Computed values

Compound, Case, Method, Remark, VBM depth below vacuum [eV]
SnGeSe2, sheet, PBE, doubtful, 5.07